Calculated properties

Formula	System	Theory	Remark	Closest F–Rh contact distance to the surface [Å]	Distance from F to the farthest surface Rh atom bonded to it [Å]	z − z(top heavy atom of the adsorbate-free surface) [Å]
clean (111) surface of rhodium	F atom (bonded to 3 Rh of the surface) of reacted SF6 (split into F3S (on Rh) and 3 × F (on Rh)), surface coverage 1.01 nm⁻²	r2SCAN+rVV10	other products may be lower	2.20	2.23	1.6